Within DFT (r2SCAN), LiAgO2 [P42/mmc, tetragonal] is found to have a cell volume per atom of 11.6 Å³/atom.

Within DFT (r2SCAN), Y3IrPd2Tl3 [P-6, hexagonal] is found to have a theoretical density of 10.75 g/cm³, a formation energy with respect to competing phases of -8 meV atom⁻¹, a cohesive energy of the solid of 4.47 eV atom⁻¹ and a DOS at E_F of 0.66 per eV per atom.

Rb5Co2O7 [Cmce] was studied in r2SCAN+U, where its calculated direct gap E_g^dir equals 1.16 eV.

Within DFT (PBE), VCr2Os2 [I4/mmm, tetragonal] is found to have a shear modulus of 118 GPa and a Young's modulus of elasticity of 311 GPa.